Crystal; Case; Method; Remark; Energy relative to the polar phase [meV per 4-atom cell]
monolayer of SnSe isostructural with SnS; in a form with no polar shift, on its own relaxed lattice; DFT-LDA; "not checked against measurements; it has no polar well"; 0.00
ML SnS (SnS structure); in a form with no polar shift, on its own relaxed lattice; DFT-LDA; not checked against measurements; 0.58
monolayer of SnTe isostructural with SnS; paraelectric structure with the lattice parameters of the polar phase, at a biaxial strain of -2%; r2SCAN+rVV10; not checked against measurements; 1.39
monolayer of GeSe isostructural with SnS; at +2% strain along the zigzag axis with the other axis held, in a form with no polar shift, on the polar form's lattice; HSE06 on r2SCAN+rVV10 geometries; not checked against measurements; 507.01